Simulation summary

1. Pd₅Bi₂Sb₂ (#12), 121Sb Mössbauer spectrum: r²SCAN isomer shift against InSb (Sb) -0.91 mm/s, quadrupole coupling (Sb) 3.27 mm/s, field gradient Vzz (Sb) -7.46 ×10²¹ V/m², field gradient's asymmetry (Sb) 0.80
2. Y₅Co₂Sb (#69), 121Sb Mössbauer spectrum: r²SCAN isomer shift against InSb (Sb) 1.70 mm/s, quadrupole coupling (Sb) 1.61 mm/s, field gradient Vzz (Sb) -3.67 ×10²¹ V/m², field gradient's asymmetry (Sb) 0.27